BaPt3B (P4mm); PET-OMat-S (machine-learned potential); bulk modulus: 133 GPa
AlTa2V3 (P4/mmm); r2SCAN; density of electronic states g(E) within roughly 0.2 eV on either side of the Fermi level: 0.971 states/eV per atom
Ga2AlB2P5 (R3m), R3m order with 29% unlike pairs; GAM (remark: doubtful: it includes the strain energy of another functional's geometry); enthalpy of formation: 0.02 eV per atom
InB3N2P2 (Pmm2), +1.5% isotropic strain within the (010) plane; r2SCAN+rVV10; a: 3.110 angstrom; lattice constant b: 6.678 angstrom; c-axis lattice parameter: 5.591 angstrom; mass per unit volume: 3.392 g cm⁻³; average nearest-neighbour interatomic distance: 1.735 angstrom; minimum distance from N to its nearest neighbors: 1.407 angstrom
POF (P21), +2.4% uniaxial strain parallel to [001]; rVV10; mean atomic volume: 16.0 Å³ per atom
orthorhombic Bi2Se3, +1.5% uniaxial deformation along [010], cell otherwise fixed; r2SCAN; average nearest-neighbour interatomic distance: 2.770 angstrom; minimum distance from Se to its nearest neighbors: 2.709 angstrom; longest Se bond length in the first coordination shell: 3.237 angstrom
AlCu2Ti (P63/mmc), +1.5% isotropic strain within the (0001) plane; revTPSS; density of electronic states g(E) within roughly 0.2 eV on either side of the Fermi level: 0.423 states/eV per atom
Ir8Ge (I4/mmm); PBEsol; mean atomic volume: 14.1 Å³ per atom
CuRu4 (Immm), -1.2% isotropic strain within the (001) plane; PET-OMat-S (machine-learned potential); mean atomic volume: 13.3 Å³ per atom
L12 Ni3Si; SG4; mean atomic volume: 10.4 Å³ per atom
GaIn3Ba2O8 (P3); r2SCAN; hole conductivity effective mass (directional harmonic mean): 0.996 m_e
Cd4Ni3 (R-3m); MACE-MPA-0 (machine-learned potential) (remark: without LO-TO splitting); highest phonon wavenumber at q = 0 (without LO–TO splitting): 236 1/cm